Computed values

Q: What does MACE-MPA-0 (machine-learned potential) give for argutite (germanium(IV) oxide) (shear strain of +3.6% between the [001] and [100] directions)?
A: The lowest optical phonon at the zone centre (negative if imaginary) is 158.6 cm⁻¹.

Q: What does DFT (r2SCAN) give for cubic Sc3LaS4 (Pm-3m) (+1.5% biaxial strain parallel to (001))?
A: The lowest optical phonon at the zone centre (negative if imaginary) is 90.63 cm⁻¹.